Compound  Symmetry  Case  Method  Calculated bandgap energy [eV]  measured
triclinic Mg₄CdHgS₆  P1  -  B3LYP  3.37  -
orthorhombic GaAl₄NAs₄  Imm2  -  HSE06  0.55  -
tetragonal AgPbOBr  P4/nmm  external pressure of 4 GPa  optB88-vdW  0.44  -
monoclinic Bi₂Se₃  C2/m  external pressure of 3 GPa  r²SCAN+rVV10  0.37  Bi2Se3 (tetradymite type, R-3m) at ambient pressure: band gap = 0.28 eV
monoclinic Pt₂ZrTeSe₅  Cm  -  HSEsol  1.06  -
orthorhombic Al₂PAs  Pmn2₁  under uniaxial strain of +2.4% in the [010] direction, other dimensions fixed  DD-r²SCANH  2.38  -
tetragonal Ga₂AsBi  I4̄2d  external pressure of 1.5 GPa  HSE06  0.00  -
cubic Gd₃SnS  Pm3̄m  -  HSE06  0.00  -